Calculated properties

With r2SCAN, we obtain for In2BiSbS6 (Pmn21) a lowest optical phonon at the zone centre (negative if imaginary) of 23.02 cm⁻¹.
With rVV10, we obtain for ZrGe2S2Se4 (C2) (on the lattice of ZrHf2S2Se4) a mean distance to the nearest neighbour of 2.566 Å and a mean distance from the Ge site to its 6 nearest neighbours of 2.606 Å.